compound & space group & theory & electron effective mass m* [m_e] \\
\hline
C9H11Br2NO5 & P-1 & r2SCAN+rVV10 & 12.00 \\
CaIn2S4 & Imma & r²SCAN & 0.16 \\
BaAgAsTe3 & P21/m & r2SCAN+rVV10 & 0.28 \\
NaAgIn2S4 & I-4 & r2SCAN+rVV10 & 0.22 \\
NaLiLu2F8 & Cmcm & r²SCAN & 0.60 \\
CsZnF4 & C2/c & r²SCAN & 2.40 \\
Cs2NbCl6 & I4/mmm & r2SCAN+rVV10 & 7.50 \\
SbXeF7 & P21/c & r2SCAN+rVV10 & 2.60 \\
KNaBi2Cl8 & P2/m & r2SCAN+rVV10 & 0.79 \\
C17H9Cl2NO3Zn & P-1 & r2SCAN+rVV10 & 5.40 \\
EuMg2OsH8 & P-3m1 & r²SCAN & 0.69 \\
C20H18N2O2S2 & P-1 & r2SCAN+rVV10 & 7.30 \\